Computed values

According to optB86b-vdW, Ge5Te4Br2 (Cm, monoclinic) has a net magnetic moment μ of 0.00 μ_B/atom.
According to r²SCAN+rVV10, copper chromium disulfide (CuCrS2) (R3m, rhombohedral) has a net magnetic moment μ of 0.00 μ_B/atom.
According to r²SCAN+D4, LuOAt (P21/m, monoclinic) has a net magnetic moment μ of 0.00 μ_B/atom.
At the DFT (r2SCAN) level, HfRuP (Pnma, orthorhombic) shows a net magnetic moment μ of 0.00 μ_B/atom.
According to r²SCAN+rVV10, Pt3ZrTi2S12 (P-31m, trigonal) has a net magnetic moment μ of 0.00 μ_B/atom.
According to r²SCAN+rVV10, ordered Hg0.8Cd0.2Se (I-4m2, tetragonal) has a net magnetic moment μ of 0.00 μ_B/atom.
At the DFT (r2SCAN) level, Li3ZrN2 (R-3m, rhombohedral) shows a net magnetic moment μ of 0.00 μ_B/atom.
According to r²SCAN+rVV10, CsInBr3 (Fm-3m, cubic) has a net magnetic moment μ of 0.00 μ_B/atom.
According to DFT (r2SCAN), In4Se5 (Pm) has a net magnetic moment μ of 0.00 μ_B/atom.
According to DFT (r2SCAN), LiBa2ScPb2 (P-4m2) has a net magnetic moment μ of 0.00 μ_B/atom.
At the DFT (r2SCAN) level, C11b Ti2Pd shows a net magnetic moment μ of 0.00 μ_B/atom.
At the r²SCAN+D4 level, CuHS (Pca21, orthorhombic) shows a net magnetic moment μ of 0.00 μ_B/atom.